DFT results

Compound  System  Theory  Remark  Mean ICOHP of the intact O–Al back bonds before modification, for surface O bonded to 1 H of the added atoms [eV]  Bond-averaged ICOHP for intact back bonds from surface O with 1 added H to neighboring Al, after modification [eV]
α-Al2O3(1-102) following HBr adsorption on the bare surface to θ = 6.6 nm⁻²  simulation cell with a 1.22 nm² cross-section parallel to the surface  r²SCAN+rVV10  a rebuilt layer, which a real surface needn't reach; from a provisional projection  -5.41  -4.16